An O atom (bonded to 1 Ga and 2 Zn; 3.40 Å from the defect) at an O vacancy holding one H (charge -1; as H on metal; the missing O was bonded to 2 Ga and 2 Zn; nearest metals Ga at 1.8 Å, Zn at 2.5 Å, Ga at 2.9 Å, In at 3.3 Å and Zn at 3.5 Å) in amorphous InGaZnO4 with a low mass density of 5.24 g cm⁻³ was studied in r2SCAN meta-GGA (remark: such values missed their lab check; a learned potential made the glass; it may ionize in a larger cell; metals trap two of the electrons, and in HSE06 such forms are almost never as stable as charge +1; includes a lasting rearrangement of the glass; the sign means little, as η is near 1), where its quadrupole coupling C_Q of ¹⁷O equals -3.27 MHz and its field-gradient asymmetry η equals 0.98.